At the ωB97M-V//ωB97X-D3(BJ) level, the gas-phase dissociative ionization e⁻ + RhCp(CO)(PMe3) → RhCp(CO)⁺ + PMe3 + 2 e⁻ (remark: not checked against measurements) shows a thermochemical threshold energy at 0 K of 9.21 eV.
According to DFT (PBEsol), O in place of N in the a-Al2O3 stack between TiN(001) electrodes (depth in electrode 4.2 Å (from interface 1), coordination 6 Ti, sheet density 8.6×10¹³ cm⁻²) (remark: one site in one model; not checked against measurements) has a formation energy at the electrode's Fermi level (against O2 molecules and N2 molecules) of -1.59 eV.
At the hybrid DFT (HSE06) level, O-vacancy defect near the interface between HfO2 and Si(001) (6.6 Å into the amorphous HfO2 from interface 2, the lower (001) face of Si against HfO2, at a site bonded to 3 Hf, Fermi level at the VBM of Si, against O2 molecules) (remark: one site in one model; not checked against measurements) shows a formation energy (charge +1) of 5.10 eV and a formation energy (charge 0) of 6.21 eV.
According to HSE06 on r2SCAN geometries, an O atom (bonded to 1 Ga and 3 Zn; 2.80 Å from the defect) at an O vacancy holding one H (charge -1; as H on metal; the missing O was bonded to 2 In, 1 Ga and 1 Zn; nearest metals Zn at 1.7 Å, Ga at 1.7 Å, In at 2.0 Å, In at 2.3 Å and Zn at 3.2 Å) in amorphous phase of InGaZnO4 (3 K/ps quench) (remark: such values missed their lab check; a learned potential made the glass; it may ionize in a larger cell; metals trap two of the electrons, and in HSE06 such forms are almost never as stable as charge +1) has a quadrupole coupling C_Q of ¹⁷O of 2.78 MHz.
At the CCSD(T)//ωB97X-D3(BJ) level, the gas-phase dissociative electron attachment e⁻ + GaH(PH3) → Ga(PH3) + H⁻ (remark: not checked against measurements) shows a thermochemical threshold energy at 0 K of 2.10 eV.
According to HSE06 ΔSCF, a Ga atom (bonded to 4 O at 1.82 to 1.88 Å; 2.7 Å from the defect's centre; 5.8 Å into the amorphous InGaZnO4 from the interface) at an O vacancy (charge +2; 6.5 Å into the amorphous InGaZnO4 from the interface) in a stack of amorphous HfO2 on amorphous InGaZnO4 (remark: atoms' shifts narrowly missed their lab check; one small model of the interface) has a core-level Ga 2p binding-energy shift (relative to the same atom without the defect) of 0.52 eV.
According to transition-state theory on ωB97M-V//r2SCAN+rVV10, Co(CO)3(NO) adsorbed on methyl-terminated amorphous SiO2 with residual OH (2.8 Si-CH3 and 1.4 OH per nm²), a model of SiOCH (simulation cell cross-section 1.45 nm²) (remark: not checked against measurements; its electronic state is in doubt; one patch of a glass that a learned potential made; the slab may have a lower form) has a Arrhenius activation energy of molecular desorption (250 °C) of 0.43 eV, a log10 of the rate constant of molecular desorption in s⁻¹ (150 °C) of 11.8 and a log10 of the rate constant of molecular desorption in s⁻¹ (250 °C) of 12.8.
According to r2SCAN on r2SCAN+rVV10 geometries, a free-standing (110) film of 8 cation layers cut from polar orthorhombic (Pca21) Hf0.5Zr0.5O2 (polar axis c, Hf and Zr in alternate planes, with 5 H2O taken up on each face per 37 Å² cell) (remark: not checked against measurements) has an energy relative to the bulk monoclinic (P21/c) phase and free H2O at 0 K of -205.3 meV per cation and an energy of the crystal that it was cut from relative to the bulk monoclinic (P21/c) phase of 55.3 meV per cation.
At the RPBE//rev-vdW-DF2 level, CHCHCHCHC* → CHCCHCHC* + H* on Ru(10-11) (remark: the saddle is mainly another motion than the bond's breaking) shows an activation barrier from the adsorbed reactant of 0.79 eV.
At the transition-state theory on rev-vdW-DF2 level, a single Co adatom on bare θ-TaN(0001), ending in Ta (remark: the same calculation in r2SCAN+rVV10 missed its lab check on barriers; functionals disagree on its spin) shows a rate per path of hopping in the easiest direction (25 °C) of 7.6e+06 s⁻¹, a rate per path of hopping in the easiest direction (100 °C) of 1.1e+08 s⁻¹, a rate per path of hopping in the easiest direction (250 °C) of 2.1e+09 s⁻¹ and a rate per path of hopping in the easiest direction (400 °C) of 1.1e+10 s⁻¹.
At the TASK on r2SCAN+rVV10 geometries level, 2H-MoS2 (space group P63/mmc) with V replacing 2% of the Mo atoms (3.7×10²⁰ cm⁻³) (periodically doped bulk layered solid, neutral dopants, cell held at the pristine r2SCAN+rVV10 size and shape, no spin-orbit interaction) (remark: the same calculation in HSE06 missed its lab check) shows an optical effective mass along c (undoped host with as many holes in rigid bands) of 0.874 m_e and an optical effective mass perpendicular to c (undoped host with as many holes in rigid bands) of 0.703 m_e.
At the r2SCAN+rVV10//rev-vdW-DF2 level, the reaction cyclo[C(CH2CH3)(SiCl3)CHCHCHCH]* → (EtCp)* + SiCl3* on Si-terminated NiSi2(111) (remark: not checked against measurements) shows a reaction energy (each species adsorbed separately) of -0.92 eV.